Simulation summary

CuAlTi2O6 (R3), -2.25% biaxial strain in the (0001) plane by hybrid DFT (HSE06) -> computed band gap 2.19 eV
Se8VWZr2, isolated sheet, +2.4% in-plane biaxial strain by DFT (PBEsol) (remark: not the ground state) -> computed band gap 0.00 eV
LuAP (LuAlO3) (I4/mcm, no. 140) by PBE0@PBE -> computed band gap 6.60 eV
Ga2In2PSb3 (R3m, no. 160) by DFT (LDA) -> computed band gap 0.00 eV
tetragonal strontium hafnate (I4/mcm, no. 140) by PBE0@PBE -> computed band gap 6.56 eV [experiment: SrHfO3 (cubic perovskite, Pm-3m): band gap 6.1 eV]
Cl6KRbTi (F-43m, no. 216), uniaxial strain ∥ [001]: +1% by hybrid DFT (HSE06) -> computed band gap 3.43 eV
RhRu2 (C2/c, no. 15) by DFT (LDA) -> computed band gap 0.00 eV
MoO9W2 (Cmmm, no. 65), +3% (100) biaxial strain, out-of-plane dimension fixed by DFT (PBEsol) -> computed band gap 0.18 eV
I-gold monobromide (I41/amd, no. 141), biaxial ε_∥ = +1%, (110) plane by HSE06@PBE -> computed band gap 2.35 eV
Ca2F6Mg2O (Pmmn, no. 59), +2% (001) biaxial strain, out-of-plane dimension fixed by HSE06@PBE -> computed band gap 6.27 eV
platinum diselenide (PtSe2) (P-3m1, no. 164), in the SnSe2 lattice by hybrid DFT (HSE06) -> computed band gap 0.89 eV [experiment: PtSe2 (1T, P-3m1): band gap 0.62 eV (film, bilayer, scanning tunneling spectroscopy)]
Ba4O15PbTi5 (P4/mmm, no. 123), uniaxial [110] strain of -1.5%, laterally clamped by DFT (PBE) -> computed band gap 1.78 eV
GaInSe2, isolated sheet, +0.8% uniaxial strain along the shortest lattice vector by HSE03 -> computed band gap 1.99 eV
InGaScAlO6 (Cm) by mBJ -> computed band gap 4.77 eV
As5Ga6Sb (P3m1, no. 156) by PBE0 (remark: doubtful: the step to a band edge, which was taken from another method's bands, may not hold here) -> computed band gap 0.96 eV
titania (TiO2) (P42/nmc, no. 137) by DFT (LDA) -> computed band gap 2.46 eV [experiment: TiO2 (phase not stated): band gap 3.0 eV (298 K)]